Computed values

compound; symmetry; case; theory; remark; result
PbCdSTe; R3m; (11-20) surface, 4.2 Å film; AM05; -; ionization energy 5.0 eV
(11-20)-oriented rhombohedral FeIr2Pd surface; R-3m; 4.0 Å thick film; vdW-DF; -; "density of states within about 0.2 eV of the Fermi level 1.145 states/eV per atom; spin polarisation near the Fermi level 3.51 %; largest spin moment on one atom 2.793 μB"
monoclinic Al2N6Sc3Y; C2/m; neutral vacancy on the scandium sublattice (site 1 of 2), simulation box of 36 atoms; HSE; -; "calculated widest gap near the Fermi level 1.877 eV; calculated gap between filled and empty levels 0.000 eV"
hexagonal B2BaLaPt8; P6/mmm; neutral carbon interstitial defect, simulation box of 36 atoms; GGA-PBEsol; -; density of states within about 0.4 eV of the Fermi level 0.390 states/eV per atom
Sc5SiTe4; I4/m; -; r²SCAN; -; "lattice constant a 9.238 Å; lattice constant c 5.779 Å"
AcHO2; P21; (100) surface, 8.5 Å film; GGA-PBEsol; -; surface energy 0.5 J/m2
Sc4C2F; R-3m; (11-20) surface, 6.6 Å film; r²SCAN; -; density of states within about 0.2 eV of the Fermi level 0.593 states/eV per atom
trigonal Au3In3PdSn3; P3m1; neutral antisite gold on the indium sublattice (next to 4 Au, 3 In and 3 Sn), 30-atom supercell, referenced to the pure elements; r2SCAN+SOC; doubtful: it includes the strain energy of another functional's geometry; formation energy 0.4 eV
triclinic CdHg4S2Se3; P1; -; GGA-PBEsol; -; volume 27 Å³/atom
tetragonal Fe2Mn4PbSi; P-4m2; -; GGA-PBEsol; doubtful; "lattice constant a 4.035 Å; lattice constant c 6.006 Å; density 9.622 g/cm³; mean distance to the nearest neighbour 2.469 Å; mean distance from Pb to its 8 nearest neighbours 2.616 Å"
triclinic C21Hf7Mo2Nb12W7; P1; middle pair; PET-OMAD-S (machine-learned potential); doubtful: the cells may differ in a second way, such as a distortion that only some of them made, so their differences needn't come from the stated change; interaction energy of the pair (negative for attraction) 0.641 eV
triclinic Se4TeV; P-1; nanosheet, 1L; HSE06+D3(BJ); -; calculated band gap 0.4 eV